DFT results

Calculations on the removal of one surface atom as CuBr(g) on initially bare Cu2O(111), after adsorbing 2.4 HBr per nm² (1.24 nm² cell) with RPBE//r2SCAN+rVV10 (remark: not checked against measurements; a rebuilt layer, which a real surface needn't reach; an upper bound; its electronic state is in doubt) yield a lowest removal energy found among the sites, with any ligands supplied by the surface of 1.65 eV.
With rev-vdW-DF2//r2SCAN+rVV10, we obtain for the removal of one surface atom as SrCl2(g) on tetragonal SrTiO3(001) in a reconstructed, hydroxylated SrO-terminated form with OH shared between two Sr and lattice OH, after Cl substitution of 5.0 OH nm⁻² (lateral cell area of 1.21 nm²) (remark: not checked against measurements; a rebuilt layer, which a real surface needn't reach; an upper bound) a lowest removal energy found among the sites, with any ligands supplied by the surface of 3.67 eV.
Calculations on the removal of one surface atom as CBr4(g) on 4H-SiC(11-20), originally bare, with an adsorbed HBr density of 7.5 nm⁻² (lateral cell area of 1.07 nm²) with r2SCAN+rVV10 (remark: not checked against measurements; an upper bound) yield a lowest removal energy found among the sites, with any ligands supplied by the surface of 11.23 eV.
With rev-vdW-DF2//r2SCAN+rVV10, we obtain for the removal of one surface atom as H2O(g) on hexagonal La2O3(0001) dosed from the pristine state to 7.5 adsorbed HBr per nm² (lateral cell area of 1.20 nm²) (remark: not checked against measurements; a rebuilt layer, which a real surface needn't reach; an upper bound) a lowest removal energy found among the sites, with any ligands supplied by the surface of 1.77 eV.
Calculations on the removal of one surface atom as H2O(g) on HBr/Y2O3(111) (bixbyite phase, coverage 1.5 nm⁻², clean starting surface) (lateral cell area of 1.94 nm²) with RPBE//r2SCAN+rVV10 (remark: not checked against measurements; an upper bound) yield a lowest removal energy found among the sites, with any ligands supplied by the surface of 2.69 eV.
With r2SCAN+rVV10, we obtain for the removal of one surface atom as NF3(g) on initially bare cubic TaN(100), after replacing 5.2 N per nm² by 3 F each (0.77 nm² cell) (remark: not checked against measurements; a rebuilt layer, which a real surface needn't reach; an upper bound; its electronic state is in doubt; r2SCAN+rVV10's magnetism here may be an artefact; the slab may be too thin; the starting surface has a lower form) a lowest removal energy found among the sites, with any ligands supplied by the surface of 16.87 eV.
With HSE06//r2SCAN+rVV10, we obtain for the removal of one surface atom as AlF3(g) on AlN(0001) carrying 0.75 F per outermost Al atom, with 3.0 N/nm² each replaced by 3 F (lateral cell area of 1.00 nm²) (remark: not checked against measurements; a rebuilt layer, which a real surface needn't reach; an upper bound; the polar slab has an unscreened field) a lowest removal energy found among the sites, with any ligands supplied by the surface of 2.49 eV.
Calculations on the removal of one surface atom as NH3(g) on initially bare (10-10)-oriented GaN after a surface uptake of 4.1 × 10¹⁴ HBr/cm² (lateral cell area of 0.99 nm²) with rev-vdW-DF2//r2SCAN+rVV10 (remark: not checked against measurements; an upper bound) yield a lowest removal energy found among the sites, with any ligands supplied by the surface of 5.58 eV.
Calculations on the removal of one surface atom as AuCl(g) on Au(111) + 20.6 Cl/nm² (adsorbed on the bare surface) (lateral cell area of 0.87 nm²) with rev-vdW-DF2//r2SCAN+rVV10 (remark: not checked against measurements; a lower structure may exist; a rebuilt layer, which a real surface needn't reach; an upper bound) yield a lowest removal energy found among the sites, with any ligands supplied by the surface of 3.08 eV.
Calculations on the removal of one surface atom as CCl(g) on initially bare diamond(100), with symmetric dimers (2×1), after adsorbing 4.0 Cl per nm² (1.01 nm² cell) with RPBE//r2SCAN+rVV10 (remark: not checked against measurements; an upper bound; its electronic state is in doubt; r2SCAN+rVV10's magnetism here may be an artefact) yield a lowest removal energy found among the sites, with any ligands supplied by the surface of 7.52 eV.
With r2SCAN+rVV10, we obtain for the removal of one surface atom as H2O(g) on HF-modified α-Al2O3(1-102) (12.3 molecules/nm² adsorbed on the bare surface) (lateral cell area of 1.22 nm²) (remark: not checked against measurements; a rebuilt layer, which a real surface needn't reach; an upper bound) a lowest removal energy found among the sites, with any ligands supplied by the surface of 0.86 eV.
Calculations on the removal of one surface atom as RuI4(g) on Ru(10-10) + 4.4 I/nm² (adsorbed on the bare surface) (lateral cell area of 0.92 nm²) with rev-vdW-DF2//r2SCAN+rVV10 (remark: not checked against measurements; an upper bound; r2SCAN+rVV10's magnetism here may be an artefact) yield a lowest removal energy found among the sites, with any ligands supplied by the surface of 11.60 eV.
With rev-vdW-DF2//r2SCAN+rVV10, we obtain for the removal of one surface atom as ZrF4(g) on rearranged, initially bare monoclinic ZrO2(001) surface in which 8.4 O atoms per nm² have each been replaced by 2 F (lateral cell area of 1.07 nm²) (remark: not checked against measurements; a rebuilt layer, which a real surface needn't reach; an upper bound) a lowest removal energy found among the sites, with any ligands supplied by the surface of 2.71 eV.
With rev-vdW-DF2//r2SCAN+rVV10, we obtain for the removal of one surface atom as GeH3(g) on Ge(111), with one H on each top Ge atom, after adsorbing 2.4 HCl per nm² (1.25 nm² cell) (remark: not checked against measurements; a rebuilt layer, which a real surface needn't reach; an upper bound) a lowest removal energy found among the sites, with any ligands supplied by the surface of 2.70 eV.
Calculations on the removal of one surface atom as GeF4(g) on Si0.5Ge0.5(100) with the buckled-dimer p(2×2) reconstruction, originally bare, with an adsorbed F density of 13.1 atoms nm⁻² (lateral cell area of 1.23 nm²) with HSE06//r2SCAN+rVV10 (remark: not checked against measurements; a rebuilt layer, which a real surface needn't reach; an upper bound; one random arrangement of the alloy) yield a lowest removal energy found among the sites, with any ligands supplied by the surface of 5.67 eV.
With HSE06//r2SCAN+rVV10, we obtain for the removal of one surface atom as InF3(g) on initially bare C-type (bixbyite) In2O3(111) after 2-for-1 substitution of F for O at 3.4 O sites per square nanometer (lateral cell area of 1.78 nm²) (remark: not checked against measurements; an upper bound) a lowest removal energy found among the sites, with any ligands supplied by the surface of 4.46 eV.
With r2SCAN+rVV10, we obtain for the removal of one surface atom as Rh(g) on Rh(111) + 8.0 N/nm² (adsorbed on the bare surface) (lateral cell area of 0.75 nm²) (remark: not checked against measurements; an upper bound; r2SCAN+rVV10's magnetism here may be an artefact) a lowest removal energy found among the sites, with any ligands supplied by the surface of 6.91 eV.
With r2SCAN+rVV10, we obtain for the removal of one surface atom as InI(g) on InP(110) slab, initially bare, with I surface coverage of 1.4 atoms per square nanometre (lateral cell area of 1.47 nm²) (remark: not checked against measurements; an upper bound) a lowest removal energy found among the sites, with any ligands supplied by the surface of 2.85 eV.
With RPBE//r2SCAN+rVV10, we obtain for the removal of one surface atom as NH3(g) on initially bare β-Si3N4(10-10), after adsorbing 4.5 HBr per nm² (1.32 nm² cell) (remark: not checked against measurements; a rebuilt layer, which a real surface needn't reach; an upper bound) a lowest removal energy found among the sites, with any ligands supplied by the surface of 5.57 eV.
With RPBE//r2SCAN+rVV10, we obtain for the removal of one surface atom as ZnCl2(g) on initially clean wurtzite ZnO(10-10) surface after adsorption of 3.0 HCl molecules per nm² (lateral cell area of 1.34 nm²) (remark: not checked against measurements; an upper bound) a lowest removal energy found among the sites, with any ligands supplied by the surface of 2.27 eV.
With r2SCAN+rVV10, we obtain for the removal of one surface atom as TiF4(g) on originally unterminated anatase TiO2(001) in which 7.0 oxygen atoms per nm² have each been exchanged for 2 fluorine (lateral cell area of 1.28 nm²) (remark: not checked against measurements; an upper bound; the starting surface has a lower form) a lowest removal energy found among the sites, with any ligands supplied by the surface of 4.03 eV.
Calculations on the removal of one surface atom as NH3(g) on NbN(100) slab, initially bare, with H surface coverage of 5.2 atoms per square nanometre (lateral cell area of 0.78 nm²) with RPBE//r2SCAN+rVV10 (remark: not checked against measurements; a rebuilt layer, which a real surface needn't reach; an upper bound) yield a lowest removal energy found among the sites, with any ligands supplied by the surface of 0.69 eV.
Calculations on the removal of one surface atom as Ag(g) on Ag(111) + 4.6 O/nm² (adsorbed on the bare surface) (lateral cell area of 0.86 nm²) with rev-vdW-DF2//r2SCAN+rVV10 (remark: not checked against measurements; a rebuilt layer, which a real surface needn't reach; an upper bound) yield a lowest removal energy found among the sites, with any ligands supplied by the surface of 2.99 eV.
With rev-vdW-DF2//r2SCAN+rVV10, we obtain for the removal of one surface atom as Pd(g) on Pd(111) + 5.1 F/nm² (adsorbed on the bare surface) (lateral cell area of 0.79 nm²) (remark: not checked against measurements; an upper bound; its electronic state is in doubt; r2SCAN+rVV10's magnetism here may be an artefact) a lowest removal energy found among the sites, with any ligands supplied by the surface of 4.43 eV.
With HSE06//r2SCAN+rVV10, we obtain for the removal of one surface atom as H2O(g) on initially bare m-WO3(001) after adsorption of 5.5 HBr/nm² (lateral cell area of 1.08 nm²) (remark: not checked against measurements; an upper bound) a lowest removal energy found among the sites, with any ligands supplied by the surface of 0.93 eV.
Calculations on the removal of one surface atom as SiF4(g) on Si(111):F (one F atop each top-layer Si atom) at an added F coverage of 6.9 per nm² (lateral cell area of 1.15 nm²) with HSE06//r2SCAN+rVV10 (remark: not checked against measurements; a rebuilt layer, which a real surface needn't reach; an upper bound) yield a lowest removal energy found among the sites, with any ligands supplied by the surface of 0.39 eV.
With r2SCAN+rVV10, we obtain for the removal of one surface atom as CoO(g) on initially bare CoSi2(111), ending in a Si-Co-Si trilayer, after adsorbing 12.8 O per nm² (1.10 nm² cell) (remark: not checked against measurements; a rebuilt layer, which a real surface needn't reach; an upper bound) a lowest removal energy found among the sites, with any ligands supplied by the surface of 9.43 eV.
Calculations on the removal of one surface atom as TaO2(g) on Ta(110) + 6.5 O/nm² (adsorbed on the bare surface) (lateral cell area of 0.92 nm²) with r2SCAN+rVV10 (remark: not checked against measurements; an upper bound) yield a lowest removal energy found among the sites, with any ligands supplied by the surface of 9.69 eV.
Calculations on the removal of one surface atom as GaH3(g) on GaAs(110) slab, initially bare, with H surface coverage of 13.3 atoms per square nanometre (lateral cell area of 1.35 nm²) with r2SCAN+rVV10 (remark: not checked against measurements; a rebuilt layer, which a real surface needn't reach; an upper bound) yield a lowest removal energy found among the sites, with any ligands supplied by the surface of 2.35 eV.
Calculations on the removal of one surface atom as WF4(g) on initially bare W(100), after adsorbing 30.0 F per nm² (0.80 nm² cell) with RPBE//r2SCAN+rVV10 (remark: not checked against measurements; a rebuilt layer, which a real surface needn't reach; an upper bound; r2SCAN+rVV10's magnetism here may be an artefact) yield a lowest removal energy found among the sites, with any ligands supplied by the surface of 2.16 eV.
Calculations on the removal of one surface atom as NbF5(g) on Nb(110) + 26.1 F/nm² (adsorbed on the bare surface) (lateral cell area of 0.92 nm²) with rev-vdW-DF2//r2SCAN+rVV10 (remark: not checked against measurements; a rebuilt layer, which a real surface needn't reach; an upper bound) yield a lowest removal energy found among the sites, with any ligands supplied by the surface of 0.88 eV.
Calculations on the removal of one surface atom as AlBr(g) on Al(100) + 6.3 Br/nm² (adsorbed on the bare surface) (lateral cell area of 1.27 nm²) with RPBE//r2SCAN+rVV10 (remark: not checked against measurements; a rebuilt layer, which a real surface needn't reach; an upper bound) yield a lowest removal energy found among the sites, with any ligands supplied by the surface of 1.54 eV.